Crystal  Symmetry  Theory  Result
MgHgS2  Pna21  r²SCAN  rms vibrational amplitude of S in the a direction at 298 K 0.120 angstrom; square root of the b-axis mean-square displacement of S at 298 K 0.120 angstrom; rms vibrational amplitude of sulfur in the c direction at 298 K 0.120 angstrom
FeRuO₄  P2₁/c  r²SCAN  Curie–Weiss temperature -835 K
Fe₃Sn/zinc oxide (0001) Schottky junction  -  r²SCAN  interfacial energy per unit area (γ_int) 1.38 J/m²
MnRh₄AgGa₂  P4/mmm  r²SCAN + spin-orbit coupling  m_orb(Mn) for M ∥ b 0.026 Bohr magnetons; μ_orb of Mn (spins ∥ c) 0.029 Bohr magnetons